First-principles data

| crystal | symmetry | case | method | mean distance to the closest neighbouring atom [Å] | vertical distance between the film's topmost and bottommost nuclei [Å] | minimum interatomic distance [Å] |
|---|---|---|---|---|---|---|
| cubic Mo$_4$GaSe$_8$(001) | - | 10.1 Å film | PBEsol | 2.432 | 7.914 | 2.389 |
| 3R-LaCuO$_2$(11$\bar{2}$0) | - | 5.8 Å film | PBE | 1.937 | 3.641 | 1.804 |
| AgCuAl$_3$(11$\bar{2}$0) | P3m1, #156 | 4.2 Å film | PBEsol | 2.551 | 2.464 | 2.516 |
| AlBN$_2$(11$\bar{2}$0) | P3m1, #156 | 5.7 Å film | r²SCAN | 1.544 | 4.628 | 1.443 |